DFT results

Mg_In with added H near the a-HfO<sub>2</sub>/a-In<sub>2</sub>O<sub>3</sub> interface (3.0 Å into the amorphous In2O3 from interface 1) was studied in r²SCAN (remark: one site in one model; the glass itself may hold the carrier; its depth differs with its charge; the same calculation in HSE06 missed its lab check), where its Fermi level above the amorphous In<sub>2</sub>O<sub>3</sub> VBM at which charge states +2 and 0 have equal formation energy equals 0.45 eV.